{"formula": "hexagonal ordered Si0.5Ge0.5O2", "sg": "No. 173", "xc": "AM05", "electron effective mass [m0]": 0.56}
{"formula": "rocksalt ScN", "measured": "formation enthalpy = -284.5 kJ/mol (single crystal, 298 K)", "xc": "WC", "formation energy from the elements [eV/atom]": -2.1}
{"formula": "hexagonal B2 Lu1 Rh3", "sg": "No. 191", "xc": "PBE", "electronic density of states near the Fermi level (within about 0.4 eV) [states/eV per atom]": 0.376}
{"formula": "rhombohedral Cr1 Si1 Te3", "sg": "No. 148", "case": "Bi-on-Si substitution, 1/6 substitution", "xc": "r2SCAN", "remark": "doubtful: the moment doesn't fit the electron count, so bands are partly filled on this k-mesh", "computed energy gap between occupied and unoccupied states [eV]": 0.000}